Calculated properties

When the complex formed by Mo incorporated on the In sublattice and Al incorporated on the In sublattice (Mo(In)–Al(In)) in c-In2O3 (ground-state structure at each charge state q) is calculated with HSE06 (remark: the supercell may bias an open shell's anisotropy; a charge isn't stable at this strain; not checked against measurements), the change in formation energy at +2% biaxial strain in the (001) plane in the most favourable orientation (charge +1, Fermi level at the valence band top) is 341 meV. We ran HSE06 on the complex formed by O in an interstitial position and substitutional S (O(i)–S(Ge)) in diamond-cubic Ge (Fd-3m, #227) (ground-state structure at each charge state q) (remark: a charge isn't stable at this strain) and found that its change in formation energy at +2% biaxial strain in the (001) plane in the most favourable orientation (charge +2, Fermi level at the valence band top) is 149 meV. When Mn incorporated on the B sublattice (Mn(B)) in c-BAs (ground-state structure at each charge state q) is calculated with HSE06 (remark: a charge isn't stable at this strain; not checked against measurements), the change in formation energy at +2% biaxial strain in the (001) plane in the most favourable orientation (charge +1, Fermi level at the valence band top) is -373 meV and the change in formation energy at -1% strain under uniaxial stress along [110] in the most favourable orientation (charge +1, Fermi level at the valence band top) is 144 meV.